barium monoxide (BaO), (101̄0) surface slab, thickness of about 8 Å, with substitution of the outermost Ba by Pb | DFT-HSE06 | ionization energy 5.00 eV
trigonal ordered Mg₀.₂₅Zn₀.₇₅Te(112̄0) slab in P3m1, #156, slab thickness = 8.7 Å | DFT-r2SCAN | ionization energy 5.74 eV
In3GaSe3S, sheet | HISS | ionization energy 6.81 eV
trigonal SrOs₂O₆(112̄0) slab in P3̄1m, #162, slab thickness = 10.6 Å | r2SCAN+D3(BJ)-ATM (remark: doubtful: the cells may differ in a second way, such as a distortion that only some of them made, so their differences needn't come from the stated change) | ionization energy 4.68 eV
Hf3S5Te in P31m, sheet, 4 layers | HSE06+D3 (remark: doubtful) | ionization energy 6.28 eV
PbCdI4 in C2/m, sheet, 2 layers | r2SCAN+D3(BJ) | ionization energy 6.34 eV
orthorhombic ordered K₀.₅Li₀.₅CuBr₂(001) slab in I222, #23, slab thickness = 12.5 Å | PBEsol+D3(BJ) | ionization energy 5.42 eV
monoclinic LiCdI₃ in C2/m, #12, isolated sheet, layer count 1 | rev-vdW-DF2 | ionization energy 6.60 eV
orthorhombic ordered Ge₀.₂₅Si₀.₇₅(100) slab in Pmmn, #59, 7.8 Å film with H-terminated surfaces | DFT-HSE06 | ionization energy 5.04 eV
Ga₄BP₄Sb, (112̄0) surface slab, around 8 Å in thickness, indices relative to the ordered structure's axes, outermost P exchanged for N | DFT-HSE06 | ionization energy 4.82 eV
NaTl2CrCl6 in P-3m1, (10-10) surface, 11.9 Å film | HSE12s | ionization energy 7.58 eV
rhombohedral ordered Sn₀.₂Ge₀.₈S₀.₂Se₀.₈(112̄0) slab in R3m, #160, slab thickness = 7.9 Å | DFT-r2SCAN | ionization energy 5.06 eV